[SevenNet-l3i5 (machine-learned potential)] CdZnH4 in Cmmm: energy of formation = 0.29 eV/atom
[r2SCAN] CuTaS3 in Pnma, +1.5% biaxial strain in the (001) plane: longest distance from S to its first shell of neighbours = 2.747 Å, strain normal to the (001) plane = -1.208 %